First-principles data

1. C<sub>13</sub>H<sub>15</sub>NO<sub>2</sub> (P-1): r2SCAN+rVV10 bulk over shear modulus 2.29, longitudinal sound speed 3.96 km/s, transverse sound speed 2.08 km/s, mean sound speed 2.33 km/s, Debye temperature 339 K, minimum lattice thermal conductivity 1.1 W/(m K)